{"formula": "triclinic V8O15", "sg": "P-1, #2", "case": "+2.25% [010] uniaxial strain", "xc": "r²SCAN+D3(BJ)", "N(E) within ~0.4 eV of EF [states/eV per atom]": 0.400, "spin polarization near EF [%]": 99.81, "highest spin moment of any atom [Bohr magnetons]": 1.222}
{"formula": "tetragonal Ca2Cu6P5", "sg": "I4/mmm, #139", "case": "ε_biax = -2.4% in the (001) plane", "xc": "DFT-r2SCAN", "N(E) within ~0.4 eV of EF [states/eV per atom]": 0.190, "strain energy [meV/atom]": 10.40, "direction-averaged in-plane stress σip (positive for tension) [GPa]": -4.488}
{"formula": "Fe3Pt2PdNi6", "sg": "Pmm2", "case": "at 10 GPa", "xc": "DFT-r2SCAN", "N(E) within ~0.4 eV of EF [states/eV per atom]": 0.649, "spin polarization near EF [%]": -57.10, "highest spin moment of any atom [Bohr magnetons]": 3.283}
{"formula": "monoclinic C16H8Br8GaS4Se8", "sg": "C2/c, #15", "case": "+0.5% [001] uniaxial strain", "xc": "r²SCAN+D3(BJ)-ATM", "N(E) within ~0.4 eV of EF [states/eV per atom]": 0.069}
{"formula": "cubic Mo4NiGaS8", "sg": "F-43m, #216", "case": "keeping the Cr4NiGaS8 lattice", "xc": "DFT-PBEsol", "N(E) within ~0.4 eV of EF [states/eV per atom]": 0.454, "GH [GPa]": 37.78, "Young's modulus (Voigt–Reuss–Hill average) [GPa]": 105.1, "elastic constant C11 [GPa]": 200.3, "elastic constant C12 [GPa]": 141.4, "elastic constant C44 [GPa]": 44.60}
{"formula": "TiNbCo2Cu", "sg": "Ama2", "xc": "r²SCAN+rVV10", "N(E) within ~0.4 eV of EF [states/eV per atom]": 0.770}
{"formula": "tetragonal VNbTaO6", "sg": "P42nm, #102", "case": "NSP calculation", "xc": "rSCAN", "N(E) within ~0.4 eV of EF [states/eV per atom]": 0.425}
{"formula": "rhombohedral Mg2LaNi9", "sg": "R-3m, #166", "xc": "LAK", "N(E) within ~0.4 eV of EF [states/eV per atom]": 0.791}
{"formula": "La3Ni2S6", "sg": "I4/mmm", "xc": "optB86b-vdW", "N(E) within ~0.4 eV of EF [states/eV per atom]": 0.640}
{"formula": "trigonal NbPt4Se8Te2", "sg": "P3m1, #156", "case": "external pressure of 2 GPa", "xc": "MS0", "N(E) within ~0.4 eV of EF [states/eV per atom]": 0.324}
{"formula": "Si7C6Ge", "sg": "R3m", "case": "at 2 GPa", "xc": "GFN1-xTB (tight binding)", "N(E) within ~0.4 eV of EF [states/eV per atom]": 0.228}
{"formula": "hexagonal WTa3S8", "sg": "P-6m2, #187", "case": "keeping the WTa3Se8 lattice", "xc": "rev-vdW-DF2", "N(E) within ~0.4 eV of EF [states/eV per atom]": 0.513}
{"formula": "monoclinic InBi (indium bismuthide)", "sg": "P2/m, #10", "case": "ordering with P2/m symmetry, 42% of pairs unlike", "xc": "DFT (LDA)", "N(E) within ~0.4 eV of EF [states/eV per atom]": 0.520}
{"formula": "cubic ordered Ta0.75Nb0.25FeCoGa", "sg": "P-43m, #215", "case": "ε_biax = +3% in the (111) plane", "xc": "DFT-r2SCAN", "N(E) within ~0.4 eV of EF [states/eV per atom]": 0.579, "spin polarization near EF [%]": 42.56, "highest spin moment of any atom [Bohr magnetons]": 0.834}
{"formula": "hexagonal YNi4B", "sg": "P6/mmm, #191", "xc": "DFT-r2SCAN", "N(E) within ~0.4 eV of EF [states/eV per atom]": 0.558}
{"formula": "trigonal VMo3Se7Te", "sg": "P3m1, #156", "xc": "DFT (LDA)", "N(E) within ~0.4 eV of EF [states/eV per atom]": 0.293}